Formula, Symmetry, System, Theory, Remark, Calculated min. direct gap [eV]
Al2SSe2, "I4_1md, no. 109", lattice fixed to that of Ga2SSe2, PBEsol+D3, -, 2.562
RuGa2, "Fddd, no. 70", -, WC, doubtful: the gap is so narrow that the bands may be crossed or inverted, 0.927
AlBN2, P-4m2, +2.25% shear strain between [100] and [001], TASK, -, 4.224
AgCu2PS4, "Pmn2_1, no. 31", -, HSE06 hybrid DFT, -, 2.604